compound & case & functional & remark & smallest-magnitude principal value of the ⁴³Ca hyperfine tensor [MHz] & ⁴³Ca hyperfine tensor eigenvalue of intermediate absolute value [MHz] & largest principal ⁴³Ca hyperfine interaction constant by absolute value [MHz] \\
\hline
alpha-Al$_2$O$_3$ & Ca–Cl defect pair (CaAl–ClO), charge +2, spin 1, about C1 symmetry, nucleus: Ca with 7 O at 2.09 to 2.84 Å and 1 Cl at 2.50 Å, part of the defect, 4.04 Å from the atom with the most spin & HSE06 hybrid DFT & the isotropic part lacks core polarization & -8.62 & -10.9 & -15.2 \\